We ran DFT-HSE06 on aluminum substituting for indium together with added hydrogen near the amorphous HfO2/amorphous In2O3 interface (depth in a-In2O3 = 3.0 Å, relative to interface 1) (remark: one site in one model; its depth differs with its charge; not checked against measurements) and found that its binding energy (positive if bound) relative to interstitial H 4.9 Å into the amorphous In2O3 (Fermi level at the VBM of amorphous In2O3) is -0.21 eV and its binding energy (positive if bound) relative to interstitial H 4.9 Å into the amorphous In2O3 (Fermi level at mid-gap of amorphous In2O3) is -0.21 eV.